Hf2Ta3C5 in C2/m, neutral C vacancy (next to 3 Hf and 3 Ta), 30-atom cell, from the pure elements; GGA-PBE (remark: doubtful: it includes the strain energy of another functional's geometry); defect formation energy: 0.91 eV
cristobalite-type BPO4 in I-4, neutral B vacancy, 48-atom cell, from the pure elements; r²SCAN; defect formation energy: 11.92 eV